{"compound": "a-SiO2 slab with 4.1 surface OH per nm²", "system": "reaction O-[C3H9Si]* + Mo(MeCp)(CO)2(NO) → O-Mo(CO)2(NO)* + [C3H9Si]MeCp (Mo(MeCp)(CO)2(NO) = dicarbonyl(methylcyclopentadienyl)(nitrosyl)molybdenum) at a full inhibitor layer of (dimethylamino)trimethylsilane (bound by SiMe3(NMe2) + H* → SiC3H9* + C2H7N; 2.8 per nm²), 1.45 nm² cell", "method": "optB88-vdW//r2SCAN+rVV10", "remark": "not checked against measurements; from a constrained structure, not a true saddle; one patch of a glass that a learned potential made; the slab has a lower form", "ΔETS (vs. separated reactants) [eV]": 3.44, "activation barrier from the adsorbed state [eV]": 4.21}
{"compound": "clean copper (111) surface", "system": "reaction Ru(tmm)(CO)3 → Ru(tmm)(CO)2* + CO* (Ru(tmm)(CO)3 = tricarbonyl(trimethylenemethane)ruthenium) at a full inhibitor layer of butyltrihydroxysilane (bound by Si(nBu)(OH)3 → SiC4H11O3* + ½ H2; 5.4 per nm²), 1.48 nm² cell", "method": "optB88-vdW//r2SCAN+rVV10", "remark": "not checked against measurements; a surface atom is drawn up, over an unknown barrier; from a constrained structure, not a true saddle; its electronic state is in doubt; the reference layer relaxed to a lower form", "ΔETS (vs. separated reactants) [eV]": 3.12, "activation barrier from the adsorbed state [eV]": 3.55, "change in transition-state energy on inhibition, inhibited minus uninhibited, most favourable site on each surface [eV]": 3.17}
{"compound": "a-HfO2 slab with 6.7 surface OH per nm²", "system": "reaction O-H* + HfCl4 → O-HfCl3* + HCl at a full inhibitor layer of CF3C2H4SH (bound by CF3C2H4SH + OH* → C3H4SF3* + H2O; 3.3 per nm²), less one molecule per cell,, 1.19 nm² cell", "method": "ωB97M-V//r2SCAN+rVV10", "remark": "not checked against measurements; one patch of a glass that a learned potential made", "ΔETS (vs. separated reactants) [eV]": -0.69, "activation barrier from the adsorbed state [eV]": 0.96, "change in transition-state energy on inhibition, inhibited minus uninhibited, most favourable site on each surface [eV]": 0.91, "ΔE_rxn (separated reactants → adsorbed products) [eV]": -0.90, "ΔEr for non-interacting reactants going to non-interacting products [eV]": -0.62}
{"compound": "clean tungsten (110) surface", "system": "reaction Ru(EtCp)2 → C14H17Ru* + H* (by C-H scission; Ru(EtCp)2 = bis(ethylcyclopentadienyl)ruthenium) at a full inhibitor layer of aniline (bound by aniline → C6H6N* + ½ H2; 2.7 per nm²), less one molecule per cell,, 1.48 nm² cell", "method": "rev-vdW-DF2//r2SCAN+rVV10", "remark": "not checked against measurements; a higher saddle may lie on the way; a spectator ligand has slipped on or left its metal; an unconfirmed saddle", "ΔETS (vs. separated reactants) [eV]": -0.17, "activation barrier from the adsorbed state [eV]": 0.77, "change in transition-state energy on inhibition, inhibited minus uninhibited, most favourable site on each surface [eV]": 3.29}
{"compound": "non-crystalline Si3N4 with 4.3 surface NH2 and 4.3 surface NH per square nanometer", "system": "reaction [C9H21NO3Si]H* + Hf(NMe2)4 → [C9H21NO3Si]Hf(NMe2)3* + HNMe2 (Hf(NMe2)4 = tetrakis(dimethylamido)hafnium) at a full inhibitor layer of (3-aminopropyl)triethoxysilane (bound by APTES → SiC9H22NO3* + H*; 1.7 per nm²), less one molecule per cell,, 1.16 nm² cell", "method": "HSE06-D3(BJ)//r2SCAN+rVV10", "remark": "not checked against measurements; its edge-sharing tetrahedra may be unusually reactive; one patch of a glass that a learned potential made; the slab has a lower form", "ΔETS (vs. separated reactants) [eV]": 0.60, "activation barrier from the adsorbed state [eV]": 1.62, "ΔE_rxn (separated reactants → adsorbed products) [eV]": -0.06, "ΔEr for non-interacting reactants going to non-interacting products [eV]": -0.41}
{"compound": "a-Al2O3 slab with 7.2 surface OH per nm²", "system": "reaction GaCl3 → GaCl2* + Cl* at a full inhibitor layer of aniline (bound by aniline + OH* → C6H6N* + H2O; 4.5 per nm²), less one molecule per cell,, 1.11 nm² cell", "method": "optB88-vdW//r2SCAN+rVV10", "remark": "not checked against measurements; one patch of a glass that a learned potential made; the slab has a lower form; the top may be a constrained point on the way into the layer", "ΔETS (vs. separated reactants) [eV]": -0.99, "change in transition-state energy on inhibition, inhibited minus uninhibited, most favourable site on each surface [eV]": 0.65}
{"compound": "TiN(100) (clean surface)", "system": "reaction Mo(CO)6 → Mo(CO)5* + CO* at a full inhibitor layer of (dimethylamino)dimethyl(octyl)silane (bound by SiMe2(nOct)(NMe2) → SiC12H28N* + ½ H2; 1.1 per nm²), 1.78 nm² cell", "method": "rev-vdW-DF2//r2SCAN+rVV10", "remark": "not checked against measurements; from a constrained structure, not a true saddle", "ΔETS (vs. separated reactants) [eV]": -0.48, "activation barrier from the adsorbed state [eV]": 0.24, "change in transition-state energy on inhibition, inhibited minus uninhibited, most favourable site on each surface [eV]": 0.10}
{"compound": "clean molybdenum (110) surface", "system": "reaction [C2H5O]* + Ru(tmm)(CO)3 → [C2H5O]Ru(tmm)(CO)2* + CO (Ru(tmm)(CO)3 = tricarbonyl(trimethylenemethane)ruthenium) at a full inhibitor layer of ethanol (bound by EtOH → C2H5O* + ½ H2; 5.9 per nm²), less one molecule per cell,, 1.54 nm² cell", "method": "rev-vdW-DF2//r2SCAN+rVV10", "remark": "not checked against measurements; a lower path may exist; from a constrained structure, not a true saddle; the reference layer relaxed to a lower form; the top may be a constrained point on the way into the layer", "ΔETS (vs. separated reactants) [eV]": 0.73}
{"compound": "disordered RuO2 layer on Ru(0001), with 3.8 OH per nm² (a model of ruthenium's native oxide)", "system": "reaction Ru(chd)(CO)3 → Ru(chd)(CO)2* + CO (Ru(chd)(CO)3 = tricarbonyl(1,3-cyclohexadiene)ruthenium), 1.57 nm² cell", "method": "rev-vdW-DF2//r2SCAN+rVV10", "remark": "r2SCAN+rVV10 missed its lab check on barriers; a structure isn't fully relaxed; its electronic state is in doubt; one patch of a glass that a learned potential made; other bonds change too", "ΔETS (vs. separated reactants) [eV]": 0.07, "largest barrier from any local minimum along the path [eV]": 1.19}
{"compound": "clean ruthenium (10-10) surface", "system": "reaction MoOCl4 → MoOCl3* + Cl*, 0.92 nm² cell", "method": "optB88-vdW//r2SCAN+rVV10", "remark": "r2SCAN+rVV10 missed its lab check on barriers; its electronic state is in doubt; other bonds change too; r2SCAN+rVV10's magnetism here may be an artefact", "ΔETS (vs. separated reactants) [eV]": -5.58}
{"compound": "H-terminated Ge(100)-(2×1), one H per surface dimer atom", "system": "reaction Ge-H* + MoCl5 → Ge-MoCl4* + HCl, 1.28 nm² cell", "method": "r2SCAN+rVV10", "remark": "this method missed its lab check on barriers", "ΔETS (vs. separated reactants) [eV]": -0.35}
{"compound": "wurtzite-type CoO(0001) surface with a bridging OH coverage of 5.7 nm⁻² (model of the native oxide of Co)", "system": "reaction Ru(tmm)(CO)3 → C7H5O3Ru* + H* (by C-H scission; Ru(tmm)(CO)3 = tricarbonyl(trimethylenemethane)ruthenium) at a full inhibitor layer of ethanol (bound by EtOH + OH* → C2H5O* + H2O; 5.7 per nm²), 1.40 nm² cell", "method": "optB88-vdW//r2SCAN+rVV10", "remark": "not checked against measurements; an unconfirmed saddle; the inhibitors move aside, over an unknown barrier; this method nearly closes the oxide's gap", "ΔETS (vs. separated reactants) [eV]": 2.34, "activation barrier from the adsorbed state [eV]": 2.84, "change in transition-state energy on inhibition, inhibited minus uninhibited, most favourable site on each surface [eV]": 2.14}
{"compound": "Si0.5Ge0.5(100) surface with each dimer's Si bearing OH and its Ge bearing H, on alternate sides of the dimer row", "system": "reaction O-H* + MoCl5 → O-MoCl4* + HCl at a full inhibitor layer of (dimethylamino)trimethylsilane (bound by SiMe3(NMe2) + H* → SiC3H9* + C2H7N; 3.3 per nm²), less one molecule per cell,, 1.22 nm² cell", "method": "rev-vdW-DF2//r2SCAN+rVV10", "remark": "not checked against measurements; an electron may have moved between the precursor and the surface; one random arrangement of the alloy", "ΔETS (vs. separated reactants) [eV]": -0.04, "activation barrier from the adsorbed state [eV]": 0.96, "change in transition-state energy on inhibition, inhibited minus uninhibited, most favourable site on each surface [eV]": 0.76}
{"compound": "wurtzite ZnO(0001) surface hydroxylated with 5.6 OH/nm² at bridging sites", "system": "reaction O-[C3H9Si]* + Ru(EtCp)2 → O-Ru(EtCp)* + [C3H9Si]EtCp (Ru(EtCp)2 = bis(ethylcyclopentadienyl)ruthenium) at a full inhibitor layer of (dimethylamino)trimethylsilane (bound by SiMe3(NMe2) + H* → SiC3H9* + C2H7N; 2.8 per nm²), 1.44 nm² cell", "method": "HSE06-D3(BJ)//r2SCAN+rVV10", "remark": "not checked against measurements; from a constrained structure, not a true saddle; the polar slab has an unscreened field", "ΔETS (vs. separated reactants) [eV]": 5.85, "activation barrier from the adsorbed state [eV]": 6.40}
{"compound": "bare TiC(100)", "system": "reaction Hf(NMe2)4 → C8H23HfN4* + H* (by C-H scission; Hf(NMe2)4 = tetrakis(dimethylamido)hafnium) at a full inhibitor layer of butanethiol (bound by BuSH → C4H9S* + H*; 2.5 per nm²), less one molecule per cell,, 1.21 nm² cell", "method": "r2SCAN+rVV10", "remark": "not checked against measurements", "ΔETS (vs. separated reactants) [eV]": 0.18, "change in transition-state energy on inhibition, inhibited minus uninhibited, most favourable site on each surface [eV]": 1.66, "ΔE_rxn (separated reactants → adsorbed products) [eV]": 0.07}
{"compound": "bare Ir(111)", "system": "reaction MoO2Cl2 → MoO2Cl* + Cl* at a full inhibitor layer of (dimethylamino)trimethylsilane (bound by SiMe3(NMe2) → SiC5H14N* + ½ H2; 1.9 per nm²), 1.59 nm² cell", "method": "r2SCAN+rVV10", "remark": "not checked against measurements; from a constrained structure, not a true saddle; the inhibitors move aside, over an unknown barrier; the top may be a constrained point on the way into the layer", "ΔETS (vs. separated reactants) [eV]": -0.29, "change in transition-state energy on inhibition, inhibited minus uninhibited, most favourable site on each surface [eV]": 2.12}